Computed values

| Formula | System | Method | Remark | Result |
|---|---|---|---|---|
| silylated SiO$_2$ (α-cristobalite, (101) face) with 2.4 –OSi(CH₃)₃ and 2.4 residual OH per nm² | N atom (in a molecule with no bond to the surface; bonded to H and 2 C) of intact adsorbed imidazole, θ = 0.61 nm⁻² | r2SCAN ΔSCF on r2SCAN+rVV10 geometries | not checked against measurements; one of several forms of this termination | core-level N 1s binding-energy shift (relative to N bonded to H and 2 C in gaseous imidazole) -0.74 eV; initial-state part of the N 1s shift (relative to N bonded to H and 2 C in gaseous imidazole) 0.26 eV; final-state (screening) part of the N 1s shift (relative to N bonded to H and 2 C in gaseous imidazole) -1.00 eV |
| In-Ga-Zn oxide (amorphous, 10:1:1 metal atomic ratio) | In atom (bonded to 6 O; to 5 O without the defect; 3.76 Å from the defect) at interstitial H (charge -1; as H on metal; nearest metals Zn at 1.8 Å, In at 1.9 Å, In at 2.9 Å, In at 3.3 Å and In at 3.4 Å) | HSE06 on r2SCAN geometries | such values missed their lab check, which had only other elements; a learned potential made the glass; the structure isn't a minimum in HSE06; usually not the lowest form at this charge | quadrupole coupling C_Q of ¹¹⁵In 182 MHz |
| InGaZnO4 (R3m) with Pb on 11.1% of the In sites (1.4×10²¹ cm⁻³) | crystal with Ga and Zn in separate layers, periodic array of neutral dopants, at the undoped r2SCAN lattice, no spin-orbit coupling | HSE06 on r2SCAN geometries | not checked against measurements | computed band gap of the undoped host 2.995 eV; computed gap between the doped cell's filled and empty bands (at the sampled k-points) 0.467 eV |
| gaseous SnCl3(NSi2H6) | name: trichloro(disilylamido)tin | G0W0@ωB97X-D3(BJ)//ωB97X-D3(BJ) | not checked against measurements | binding energy of occupied level 2 (counted from the highest, with levels of like energy grouped) 12.1 eV; binding energy of occupied level 3 (counted from the highest, with levels of like energy grouped) 12.6 eV; binding energy of occupied level 4 (counted from the highest, with levels of like energy grouped) 12.8 eV; binding energy of occupied level 5 (counted from the highest, with levels of like energy grouped) 12.9 eV; binding energy of occupied level 6 (counted from the highest, with levels of like energy grouped) 13.5 eV; binding energy of occupied level 7 (counted from the highest, with levels of like energy grouped) 13.6 eV |